| crystal | symmetry | system | theory | result |
|---|---|---|---|---|
| CuO2Br | R-3m | (11-20) surface, 9.4 Å film | PBEsol | net magnetization 0.03 μ_B/atom |
| PoSbBr | P3m1, No. 156 | atomically thin sheet, 1 ML | HSE06+D3(BJ) | theoretical energy gap 1.65 eV |